Relaxed structures from a DFT study of Ti on Si's site at the Si core of the 30° Shockley partial in SiC (F-43m)

They can include metastable forms and reference structures, such as a clean host or a free molecule. Learned potentials proposed many of the starting structures, and made any amorphous part.

The defect in the dipole's cell (C288Si287Ti, charge +1, net moment 1 μB), relaxed in r2SCAN:
576
Lattice="16.4965 -15.1155 0.7512 15.6266 15.1155 -0.6638 0 0 12.3218" pbc="T T T"
C 9.609 7.228 -0.278
Si 20.338 5.35 -0.162
C 20.323 7.226 -0.17
Si 11.407 7.848 -0.193
Si 22.092 7.861 -0.226
C 11.427 9.746 -0.176
C 16.854 2.196 -0.053
Si 13.273 2.824 -0.092
Si 18.614 2.832 -0.075
C 13.225 4.709 -0.144
C 18.573 4.714 -0.121
Si 15.004 5.337 -0.122
C 14.988 7.223 -0.133
Si 16.768 7.85 -0.128
C 16.773 9.736 -0.104
Si 13.224 10.371 -0.11
Si 18.551 10.362 -0.122
C 18.572 12.247 -0.071
Si 11.669 0.3 0.04
Si 16.934 0.311 0.032
C 13.275 12.266 -0.038
Si 15.075 12.898 -0.02
C 9.976 -0.363 0.115
Si 9.989 -2.252 0.229
Si 20.615 -2.195 0.173
C 24.178 -2.808 0.272
Si 8.253 -4.814 0.367
Si 24.284 -4.703 0.366
C 8.275 -2.995 0.36
C 6.464 -5.392 0.454
Si 4.709 -2.234 0.548
Ti 26.099 -2.164 0.663
C 4.737 -0.338 0.658
Si 3.051 0.319 0.743
C 31.682 -0.32 0.841
Si 29.932 0.323 0.898
C 3.239 2.21 0.913
C 26.335 -0.182 0.997
Si 5.061 2.819 0.974
Si 26.527 2.904 1.146
C 5.099 4.713 1.056
C 26.546 4.771 1.172
Si 6.906 5.317 1.187
Si 8.709 7.872 1.233
C 7.37 -0.502 1.259
C 8.786 2.145 1.316
C 24.747 2.363 1.265
C 10.526 4.701 1.326
Si 22.993 5.393 1.293
C 22.984 7.257 1.297
Si 10.566 2.808 1.383
Si 21.266 2.85 1.41
C 15.905 4.71 1.427
C 21.236 4.73 1.369
Si 12.315 5.332 1.379
Si 17.677 5.34 1.418
C 12.306 7.224 1.361
C 17.659 7.223 1.408
Si 14.094 7.851 1.404
Si 19.433 7.852 1.381
C 14.108 9.743 1.43
C 19.432 9.731 1.4
Si 15.896 10.37 1.447
C 23.091 -0.305 1.502
C 14.182 2.194 1.473
C 19.516 2.205 1.47
Si 15.951 2.825 1.475
C 15.939 12.261 1.509
Si 17.726 12.895 1.496
C 12.526 -0.325 1.619
C 17.844 -0.319 1.586
Si 9.002 0.269 1.57
Si 14.28 0.31 1.583
Si 19.595 0.32 1.558
Si 24.726 0.55 1.609
C 14.401 -12.897 1.693
Si 16.189 -12.27 1.672
C 16.232 -10.38 1.731
Si 18.019 -9.755 1.742
Si 16.218 -4.719 1.737
C 16.17 -2.834 1.687
Si 12.609 -2.209 1.706
Si 17.936 -2.204 1.683
Si 12.694 -9.73 1.782
C 12.691 -7.853 1.798
C 18.03 -7.865 1.764
Si 14.466 -7.228 1.766
Si 19.817 -7.242 1.798
C 14.445 -5.346 1.752
C 19.805 -5.349 1.778
Si 10.888 -4.732 1.816
Si 21.589 -4.72 1.823
C 10.856 -2.852 1.78
C 21.534 -2.826 1.763
Si 7.361 -2.303 1.841
Si 23.304 -2.165 1.764
C 23.416 -7.886 1.914
Si 9.136 -7.243 1.898
C 9.125 -5.378 1.91
C 25.22 -5.321 1.949
Si 5.577 -4.763 2.01
C 5.592 -2.892 2.037
Si 27.036 -4.731 2.106
Si 5.8 0.274 2.114
C 27.14 -2.845 2.257
Si 28.916 -2.211 2.279
C 2.192 -0.326 2.276
Si 0.447 0.317 2.326
C 29.039 -0.312 2.421
Si 27.319 0.362 2.524
C 5.99 2.153 2.504
C 27.389 2.251 2.661
Si 25.663 5.394 2.736
Si 7.818 2.744 2.779
Si 23.887 2.96 2.836
C 7.814 4.664 2.764
C 23.878 4.806 2.822
Si 9.608 5.319 2.837
C 9.609 7.23 2.802
C 22.165 2.227 2.95
C 13.221 4.706 2.937
Si 20.342 5.353 2.917
C 14.989 7.224 2.947
C 20.325 7.231 2.91
Si 11.407 7.849 2.889
Si 22.095 7.87 2.855
C 11.427 9.745 2.91
C 11.484 2.183 2.966
C 16.858 2.198 3.027
Si 13.266 2.818 2.99
Si 18.617 2.833 3.004
C 18.576 4.716 2.958
Si 15.003 5.335 2.959
Si 16.77 7.852 2.953
C 16.78 9.741 2.977
Si 13.225 10.371 2.974
Si 18.561 10.368 2.958
C 18.604 12.259 3.008
C 15.194 -0.32 3.129
C 20.489 -0.31 3.126
Si 11.585 0.302 3.133
Si 16.946 0.312 3.113
Si 22.221 0.337 3.053
C 13.287 12.266 3.057
Si 15.075 12.898 3.07
C 17.062 -12.903 3.201
Si 18.86 -12.274 3.212
C 13.511 -2.839 3.245
C 18.849 -2.832 3.249
Si 15.27 -2.205 3.216
C 9.792 -0.343 3.215
Si 13.539 -12.251 3.258
C 13.572 -10.366 3.305
C 18.907 -10.383 3.282
Si 20.704 -9.763 3.337
Si 15.352 -9.743 3.281
C 15.356 -7.857 3.302
Si 17.137 -7.233 3.301
C 11.786 -5.355 3.341
C 17.119 -5.346 3.287
Si 13.552 -4.721 3.293
Si 18.898 -4.721 3.302
Si 9.945 -2.218 3.314
Si 20.619 -2.197 3.264
C 10.033 -7.861 3.412
C 20.722 -7.865 3.352
Si 11.804 -7.23 3.351
Si 22.518 -7.24 3.426
C 22.523 -5.327 3.391
C 24.342 -2.741 3.388
C 6.457 -5.374 3.535
Si 8.218 -4.733 3.453
Si 24.321 -4.677 3.455
C 8.181 -2.817 3.452
Si 4.771 -2.243 3.624
Si 26.201 -2.179 3.735
C 4.949 -0.349 3.714
Si 3.15 0.304 3.806
C 31.665 -0.321 3.931
C 26.427 -0.306 4.05
Si 29.923 0.325 3.988
Si 24.781 0.535 3.977
C 3.263 2.199 3.987
Si 5.075 2.809 4.046
C 5.106 4.709 4.129
Si 26.545 2.919 4.229
C 26.552 4.781 4.256
Si 6.908 5.317 4.263
Si 8.709 7.871 4.315
C 8.752 2.126 4.415
C 24.787 2.349 4.352
C 10.519 4.692 4.408
Si 22.992 5.397 4.379
C 12.305 7.219 4.442
C 22.984 7.259 4.38
C 14.184 2.194 4.55
Si 10.553 2.795 4.47
Si 21.265 2.853 4.489
C 15.905 4.71 4.507
C 21.236 4.732 4.451
Si 12.312 5.326 4.46
Si 17.677 5.34 4.498
C 17.659 7.222 4.489
Si 14.094 7.848 4.484
Si 19.432 7.85 4.462
C 14.11 9.739 4.51
C 19.43 9.728 4.484
Si 15.898 10.368 4.527
C 23.205 -0.269 4.613
Si 14.284 0.309 4.644
Si 19.593 0.323 4.647
C 19.515 2.206 4.552
Si 15.952 2.826 4.553
C 15.946 12.259 4.588
Si 17.731 12.895 4.571
C 12.534 -0.328 4.666
C 17.843 -0.317 4.673
C 14.402 -12.896 4.777
Si 16.188 -12.266 4.754
C 16.232 -10.377 4.812
Si 18.02 -9.749 4.823
C 18.033 -7.859 4.844
Si 14.468 -7.226 4.847
C 14.446 -5.344 4.835
Si 16.219 -4.718 4.819
C 10.856 -2.857 4.835
C 16.171 -2.833 4.771
C 21.577 -2.808 4.836
Si 12.609 -2.212 4.772
Si 17.937 -2.203 4.766
Si 8.93 0.261 4.822
Si 12.699 -9.726 4.863
C 12.693 -7.849 4.881
Si 19.822 -7.235 4.879
C 19.816 -5.34 4.858
Si 10.889 -4.735 4.883
Si 21.605 -4.706 4.903
Si 23.366 -2.144 4.86
C 23.417 -7.885 4.993
Si 9.136 -7.245 4.96
C 9.126 -5.381 4.956
C 25.221 -5.327 5.035
Si 5.574 -4.768 5.102
Si 7.338 -2.296 5.103
Si 27.029 -4.731 5.191
C 5.579 -2.901 5.151
C 27.069 -2.834 5.285
C 2.206 -0.323 5.323
Si 28.891 -2.211 5.352
Si 0.457 0.317 5.385
Si 5.723 0.291 5.367
C 29.017 -0.313 5.517
Si 27.277 0.347 5.592
C 5.957 2.178 5.603
C 7.342 -0.49 5.682
C 27.386 2.236 5.735
C 7.808 4.672 5.846
Si 25.66 5.398 5.814
Si 7.799 2.758 5.87
Si 23.895 2.918 5.895
C 23.884 4.78 5.899
Si 9.606 5.32 5.919
C 9.609 7.229 5.882
Si 22.092 7.862 5.936
C 11.501 2.184 6.043
C 22.166 2.232 6.027
C 13.225 4.708 6.016
C 18.573 4.714 6.039
Si 15.004 5.336 6.039
Si 20.338 5.351 5.997
C 14.989 7.222 6.028
C 20.323 7.226 5.991
Si 11.407 7.848 5.968
Si 16.768 7.85 6.033
C 11.426 9.746 5.986
Si 18.552 10.362 6.039
Si 22.262 0.358 6.113
C 16.854 2.197 6.107
Si 13.273 2.823 6.068
Si 18.614 2.833 6.084
C 16.775 9.735 6.058
Si 13.224 10.367 6.052
C 18.575 12.246 6.092
C 13.272 12.261 6.126
Si 15.075 12.897 6.144
C 15.176 -0.319 6.211
C 20.519 -0.304 6.197
Si 11.668 0.3 6.201
Si 16.935 0.312 6.193
C 17.067 -12.903 6.276
Si 13.539 -12.258 6.338
Si 18.865 -12.275 6.287
C 13.5 -2.835 6.326
C 18.86 -2.828 6.325
Si 15.262 -2.204 6.296
Si 20.635 -2.192 6.336
C 9.976 -0.363 6.275
C 13.571 -10.372 6.386
C 18.909 -10.384 6.358
Si 20.706 -9.768 6.414
Si 15.352 -9.745 6.362
C 15.357 -7.859 6.382
C 20.723 -7.868 6.432
Si 11.799 -7.226 6.431
Si 17.138 -7.233 6.381
C 11.777 -5.349 6.423
C 17.123 -5.345 6.366
Si 13.547 -4.718 6.374
Si 18.903 -4.718 6.381
Si 9.989 -2.251 6.39
C 10.024 -7.849 6.493
Si 22.517 -7.244 6.507
C 22.52 -5.333 6.473
Si 8.253 -4.814 6.528
Si 24.315 -4.688 6.54
C 8.274 -2.994 6.522
C 24.323 -2.758 6.485
C 6.464 -5.392 6.616
Si 4.71 -2.234 6.71
Si 26.154 -2.191 6.801
C 4.738 -0.338 6.82
Si 3.052 0.319 6.905
C 31.685 -0.321 7.007
C 26.314 -0.291 7.096
Si 29.936 0.32 7.058
C 3.239 2.21 7.075
Si 5.061 2.819 7.135
C 5.099 4.713 7.217
Si 26.542 2.906 7.297
C 26.547 4.769 7.332
Si 6.905 5.316 7.348
C 7.37 -0.502 7.42
C 24.766 2.337 7.43
Si 8.708 7.866 7.396
C 8.786 2.144 7.476
Si 10.566 2.807 7.543
C 10.526 4.699 7.486
C 21.236 4.731 7.53
Si 12.315 5.329 7.539
Si 22.993 5.391 7.453
C 12.307 7.219 7.52
C 22.985 7.255 7.46
Si 19.432 7.852 7.542
Si 24.756 0.527 7.613
C 14.181 2.194 7.633
C 19.515 2.205 7.629
Si 15.95 2.826 7.635
Si 21.263 2.853 7.567
C 15.904 4.71 7.588
Si 17.676 5.34 7.579
C 17.659 7.223 7.569
Si 14.095 7.848 7.564
C 14.109 9.74 7.591
C 19.432 9.731 7.561
Si 15.896 10.367 7.608
C 17.847 -0.318 7.745
C 23.131 -0.299 7.7
Si 9.002 0.268 7.731
Si 14.279 0.31 7.743
Si 19.598 0.323 7.717
C 15.939 12.258 7.67
Si 17.726 12.894 7.658
Si 16.192 -12.27 7.833
C 16.17 -2.833 7.846
Si 17.937 -2.204 7.84
C 12.525 -0.325 7.779
C 14.405 -12.901 7.856
C 16.233 -10.38 7.892
Si 18.021 -9.754 7.903
Si 12.696 -9.731 7.941
C 18.032 -7.863 7.925
Si 14.466 -7.229 7.926
C 14.445 -5.346 7.912
C 19.811 -5.345 7.939
Si 16.218 -4.719 7.897
C 10.855 -2.852 7.941
C 21.56 -2.819 7.919
Si 12.608 -2.209 7.866
Si 23.342 -2.177 7.949
C 12.691 -7.854 7.958
Si 19.82 -7.24 7.959
Si 10.887 -4.732 7.977
Si 21.597 -4.715 7.984
Si 7.361 -2.303 8.002
C 23.415 -7.888 8.076
Si 9.136 -7.243 8.059
C 9.124 -5.378 8.071
C 25.219 -5.334 8.117
Si 5.577 -4.763 8.171
C 5.592 -2.892 8.199
Si 27.027 -4.737 8.265
C 27.061 -2.835 8.336
Si 5.8 0.273 8.275
Si 28.886 -2.221 8.423
C 2.192 -0.327 8.438
Si 0.448 0.316 8.488
C 29.021 -0.322 8.576
Si 27.3 0.338 8.659
C 5.99 2.152 8.665
C 27.382 2.229 8.809
Si 7.818 2.742 8.94
C 7.814 4.661 8.925
Si 25.663 5.391 8.894
Si 23.877 2.945 8.991
C 23.881 4.791 8.98
Si 9.607 5.315 8.998
C 9.608 7.222 8.963
Si 11.406 7.842 9.045
Si 22.094 7.87 9.015
C 11.484 2.183 9.126
C 22.158 2.229 9.109
C 13.221 4.705 9.098
C 18.574 4.716 9.119
Si 15.002 5.335 9.12
Si 20.339 5.353 9.078
C 14.989 7.223 9.108
C 20.324 7.231 9.071
Si 16.77 7.851 9.114
C 11.424 9.734 9.06
C 16.78 9.74 9.137
Si 13.219 10.366 9.131
Si 18.561 10.367 9.119
Si 22.212 0.348 9.219
C 16.856 2.197 9.186
Si 13.266 2.818 9.151
Si 18.615 2.833 9.164
C 13.268 12.262 9.203
C 18.604 12.258 9.169
Si 15.066 12.895 9.223
C 15.192 -0.321 9.288
C 20.489 -0.311 9.283
Si 11.585 0.302 9.294
Si 16.943 0.312 9.271
C 17.062 -12.904 9.363
Si 13.54 -12.26 9.415
Si 18.86 -12.276 9.373
C 18.906 -10.385 9.444
Si 15.35 -9.747 9.442
C 17.117 -5.348 9.446
C 13.51 -2.84 9.405
C 18.843 -2.833 9.401
Si 15.269 -2.206 9.375
Si 20.611 -2.201 9.414
C 9.792 -0.343 9.376
C 13.568 -10.374 9.466
Si 20.702 -9.766 9.498
C 15.354 -7.861 9.462
C 20.719 -7.868 9.513
Si 11.803 -7.232 9.511
Si 17.135 -7.235 9.461
C 11.785 -5.357 9.502
Si 13.551 -4.722 9.454
Si 18.895 -4.722 9.46
Si 9.945 -2.219 9.475
C 10.031 -7.865 9.572
Si 22.514 -7.246 9.588
C 22.516 -5.335 9.554
Si 8.218 -4.733 9.615
Si 24.311 -4.694 9.62
C 8.181 -2.817 9.614
C 24.314 -2.761 9.562
C 6.457 -5.374 9.696
Si 4.771 -2.243 9.785
Si 26.16 -2.212 9.872
C 4.949 -0.35 9.876
Si 3.15 0.302 9.968
C 31.655 -0.323 10.089
Si 29.912 0.321 10.144
C 3.262 2.197 10.148
C 26.372 -0.316 10.182
Si 5.075 2.807 10.208
Si 24.747 0.521 10.266
C 5.104 4.705 10.29
Si 26.544 2.91 10.381
C 26.547 4.771 10.413
Si 6.906 5.312 10.424
C 24.776 2.329 10.508
Si 22.99 5.394 10.537
C 22.983 7.256 10.537
Si 8.706 7.862 10.475
C 8.752 2.126 10.576
Si 10.553 2.794 10.631
C 10.518 4.691 10.57
C 21.233 4.731 10.61
Si 12.312 5.326 10.621
C 12.304 7.219 10.602
C 17.658 7.222 10.65
Si 14.093 7.848 10.644
Si 19.431 7.85 10.623
C 19.43 9.728 10.645
C 14.184 2.194 10.711
C 19.51 2.205 10.71
Si 15.952 2.825 10.714
Si 21.258 2.854 10.654
C 15.905 4.71 10.668
Si 17.677 5.34 10.659
C 14.108 9.74 10.669
Si 15.896 10.368 10.686
C 15.94 12.259 10.743
Si 17.728 12.895 10.729
C 12.533 -0.328 10.827
C 17.837 -0.319 10.829
C 23.178 -0.284 10.778
Si 14.283 0.308 10.805
Si 19.584 0.321 10.806
C 14.397 -12.9 10.936
Si 16.185 -12.269 10.914
C 16.168 -2.835 10.93
Si 12.609 -2.212 10.933
Si 17.933 -2.205 10.924
C 16.228 -10.38 10.973
Si 18.016 -9.753 10.983
Si 12.695 -9.73 11.023
C 12.69 -7.854 11.041
C 18.028 -7.863 11.005
Si 14.465 -7.229 11.008
Si 19.816 -7.241 11.04
C 14.444 -5.347 10.996
C 19.804 -5.348 11.018
Si 10.889 -4.736 11.044
Si 16.216 -4.72 10.98
C 10.856 -2.858 10.996
C 21.533 -2.817 10.982
Si 23.31 -2.177 11.016
Si 8.93 0.261 10.983
Si 9.136 -7.247 11.12
C 9.126 -5.383 11.116
Si 21.588 -4.717 11.063
C 23.414 -7.892 11.154
C 25.214 -5.341 11.195
Si 5.574 -4.768 11.263
Si 27.027 -4.752 11.341
C 5.579 -2.901 11.311
Si 7.338 -2.296 11.264
C 27.092 -2.872 11.37
Si 28.885 -2.216 11.507
C 2.203 -0.324 11.482
Si 0.453 0.316 11.543
Si 5.723 0.29 11.528
C 28.998 -0.314 11.669
C 7.342 -0.49 11.843
Si 27.263 0.361 11.771
C 5.957 2.177 11.764
C 27.378 2.245 11.891
Si 7.799 2.758 12.031
C 7.808 4.671 12.007
Si 25.657 5.394 11.977
Si 23.88 2.919 12.071
C 23.88 4.781 12.053
Si 9.606 5.319 12.08
C 11.501 2.185 12.205
C 22.155 2.227 12.184
C 20.497 -0.307 12.35
Si 22.239 0.348 12.287
C 17.063 -12.905 12.436
Si 18.862 -12.277 12.448
C 15.175 -0.32 12.372
Si 13.536 -12.257 12.498
C 13.568 -10.372 12.547
C 18.905 -10.387 12.518
Si 15.349 -9.746 12.524
C 15.354 -7.86 12.543
Si 17.135 -7.235 12.542
C 17.118 -5.348 12.527
Si 13.546 -4.719 12.535
Si 18.896 -4.722 12.542
C 13.5 -2.836 12.487
C 18.847 -2.833 12.486
Si 15.263 -2.205 12.457
Si 20.702 -9.773 12.574
C 20.715 -7.877 12.592
Si 11.798 -7.228 12.592
C 22.498 -5.355 12.632
C 11.776 -5.35 12.583
C 10.023 -7.852 12.653
Si 22.507 -7.256 12.667
